First-principles data

Crystal; Symmetry; System; Functional; Remark; ΔE_sub [eV]
Au3Ag; Cmmm, No. 65; Cu incorporated on the Ag sublattice, 1 out of 8; GAM; doubtful: it includes the strain energy of another functional's geometry; 0.2
Ba3SiO5; I4/mcm, No. 140; Ru incorporated on the Si sublattice, 1 out of 4; DFT-HSE06; -; 8.2
Sn3PtS7Se; Cm, No. 8; Sb incorporated on the Sn sublattice (next to 6 S), 1 out of 6; DFT-r2SCAN; -; 1.3
beta-Ta2N; -; Bi incorporated on the Ta sublattice, 1 out of 18; DFT-PBEsol; -; 5.1
Ta3Mn; P4/mmm; Hf substituting for Ta (13-fold site), 1 in 24; optB88-vdW; doubtful: it includes the strain energy of another functional's geometry; 0.2
Ca2Rh4GaSn3; C222, No. 21; Bi incorporated on the Sn sublattice (4-fold site), 1 out of 9; r²SCAN+rVV10; -; 0.8
CoAuSn6; R-3, No. 148; Ni incorporated on the Co sublattice, 1 out of 4; SevenNet-l3i5 (machine-learned potential); -; -0.3
Pd7Au; Fm-3m, No. 225; Co incorporated on the Pd sublattice (next to 2 Au and 10 Pd), 1 out of 28; DFT-r2SCAN; doubtful; -0.4